Calculated properties

Formula & Space group & Case & Theory & Remark & Result \\
\hline
aluminum-doped HfO2, monoclinic P21/c polymorph, 6.25% cation-site substitution, 1.56% of O sites vacant as compensation & - & coherent with the (001) plane of the polar phase at -1% biaxial strain, in its own most stable orientation, one SQS supercell (Hf30Al2O63) & HSE06 on r²SCAN+rVV10 geometries & not checked against measurements & calculated energy band gap (counting any defect levels) 5.71 eV \\
LaOs2Si2 & No. 139 & r2SCAN-relaxed structure & DFT (PBEsol) & - & mean Fermi velocity vF 5.42 ×10⁵ m/s \\
amorphous Al2O3 with 7.2 OH per nm² & - & reaction OH* + BuNH2 → C4H10N* + H2O (BuNH2 = butylamine), 1.11 nm² cell, gas at 10 Pa & transition-state theory on r²SCAN+rVV10 & not checked against measurements; one patch of a glass that a learned potential made; the slab has a lower form & Arrhenius-form activation energy for release of the gaseous product from the surface at 250 °C 0.71 eV; log10 A (s⁻¹) for desorption of the gaseous product at 250 °C 16.5; base-10 logarithm of the product desorption rate constant in s⁻¹ at 250 °C 9.7 \\
BiCl3 → BiCl2 + Cl (gas phase) & - & - & CCSD(T)//ωB97X-D3(BJ) & not checked against measurements & bond cleavage energy at 0 K 3.04 eV \\
a-HfO2 (6.7 OH/nm²) & - & bis(ethylcyclopentadienyl)ruthenium adsorbed on a full inhibitor layer of butylphosphonic acid (bound by BuPO3H2 + OH* → PC4H10O3* + H2O; 3.3 per nm²), 1.19 nm² surface unit cell & rev-vdW-DF2//r²SCAN+rVV10 & not checked against measurements; one patch of a glass that a learned potential made & molecular adsorption energy (negative if bound) -0.71 eV \\
process NSi2H6(g) + e⁻ → SiH3NSiH2(g) + H⁺(g) + 2e⁻ & - & parent molecule: disilylaminyl radical & r²SCAN-D4//ωB97X-D3(BJ) & not checked against measurements & 0 K thermochemical threshold energy 15.47 eV \\
atomic Pt adsorbed on Pt(111) & - & - & RPBE//rev-vdW-DF2 & the same calculation in rev-vdW-DF2 missed its lab check & ΔE_form vs. Pt(s) 1.03 eV \\
polar orthorhombic (Pca21) Hf0.5Zr0.5O2 with Ce on 6.25% of the cation sites & - & (111) epitaxial film, +3% biaxial strain, alloy modeled by one Hf15Zr15Ce2O64 SQS & r²SCAN+rVV10 & not checked against measurements & a 5.340 angstrom; unit-cell dimension along the b axis 5.137 angstrom; c lattice parameter 5.141 angstrom \\